Calculated properties

* LaB₆ (#221), +1.5% uniaxial strain along [001]: r2SCAN density of states N(E) averaged over approximately EF ± 0.2 eV 0.126 states/eV per atom, E(ε) − E(0) 3.353 meV atom⁻¹, σ_uniaxial (tensile > 0) 7.081 GPa
* NbTiSiGe (Pmmm), at 2.5 GPa: WC density of states N(E) averaged over approximately EF ± 0.2 eV 0.603 states/eV per atom, mean Fermi velocity ⟨vF⟩ 4.621 10⁵ m/s
* Ti₂CS₂ (#139): rVV10 density of states N(E) averaged over approximately EF ± 0.2 eV 0.366 states/eV per atom
* Hf3TiN4 (Imm2): TPSS density of states N(E) averaged over approximately EF ± 0.2 eV 0.276 states/eV per atom
* RuNiGe₂ (#4), +3% biaxial strain in the (010) plane: AM05 (remark: doubtful) density of states N(E) averaged over approximately EF ± 0.2 eV 0.236 states/eV per atom
* MnFePd₃Ni₃ (#47), +0.8% uniaxial strain along [010]: LDA density of states N(E) averaged over approximately EF ± 0.2 eV 0.759 states/eV per atom, spin polarization near the Fermi level -36.27 %, largest atomic spin magnetic moment 3.600 Bohr magnetons
* LuFe2O4 (R-3m), spins ferromagnetic: PBE density of states N(E) averaged over approximately EF ± 0.2 eV 0.465 states/eV per atom, spin polarization near the Fermi level -99.61 %, largest atomic spin magnetic moment 3.877 Bohr magnetons
* MoWAl (I4mm), on the lattice of MoCrAl: PBE density of states N(E) averaged over approximately EF ± 0.2 eV 0.854 states/eV per atom, mean Fermi velocity ⟨vF⟩ 3.196 10⁵ m/s
* HfMoCN (#156), -3% biaxial strain in the (0001) plane, other dimensions held: PBE density of states N(E) averaged over approximately EF ± 0.2 eV 0.333 states/eV per atom, mean Fermi velocity ⟨vF⟩ 3.746 10⁵ m/s
* Zr₂V (#187): revPBE density of states N(E) averaged over approximately EF ± 0.2 eV 1.300 states/eV per atom
* AlIn3N2As2 (Pm), -2.25% uniaxial strain along [100], other dimensions held: PBE+D3(BJ) density of states N(E) averaged over approximately EF ± 0.2 eV 0.127 states/eV per atom, E(ε) − E(0) 2.772 meV atom⁻¹, σ_uniaxial (tensile > 0) -2.128 GPa
* Ti₄CN (#119), +1% biaxial strain in the (001) plane: PBEsol density of states N(E) averaged over approximately EF ± 0.2 eV 0.544 states/eV per atom, E(ε) − E(0) 3.529 meV atom⁻¹, avg. in-plane stress (+ = tension) 4.411 GPa